At the r²SCAN+SOC level, ZrZnSn2 in P4/mmm shows an energy of formation of -0.15 eV/atom. At the PET-MAD-S 1.6 (machine-learned potential) level, Na2ScInBr6 in R3 shows an energy of formation of -1.75 eV/atom. At the r2SCAN level, K2Au2Se3S in Amm2 shows an energy of formation of -0.71 eV/atom. According to PET-OMat-S (machine-learned potential), GaAl5As5Sb in P3m1 has an energy of formation of -0.38 eV/atom. According to MACE-MPA-0+D3(BJ) (machine-learned potential), RbZn4P2As in P4/mmm has an energy of formation of -0.25 eV/atom. At the MACE-MPA-0 (machine-learned potential) level, YPdGa2Al4 in P4/mmm shows an energy of formation of -0.53 eV/atom. At the LDA level, PdPt3Ag in C2/c (remark: doubtful: it includes the strain energy of another functional's geometry) shows an energy of formation of 0.03 eV/atom. At the r²SCAN+D3(BJ) level, In2GaAlSbAs2P in Cm shows an energy of formation of -0.35 eV/atom. According to MS-PBEl, Pd6AgAu3In2 in Cm has an energy of formation of -0.34 eV/atom. According to SCAN+rVV10, LiMgHgP in F-43m has an energy of formation of -0.41 eV/atom. According to PET-MAD-S 1.6+D3(BJ) (machine-learned potential), Cs3La2ScS6 in Cm has an energy of formation of -2.19 eV/atom. At the r2SCAN level, MgCd3HgTe5 in R3m shows an energy of formation of -0.59 eV/atom.